Calculated properties

With hybrid DFT (HSE06), we obtain for ordered Cd0.8Zn0.2Te [R3m, no. 160] a calculated lowest direct bandgap of 1.51 eV, a calculated band gap including spin-orbit coupling of 1.21 eV, a crystal density of 5.62 g/cm^3 and an energy above the convex hull of competing phases of 12 meV/atom. When Cd0.8Zn0.2Te (alloy, F-43m) is measured, the optical gap is 1.57 eV (300 K, transmission cut-on energy, optical transmission).